- NbNi4 in No. 87, (310) slab, treated as non-magnetic: r2SCAN surface energy σ 2.59 J m-2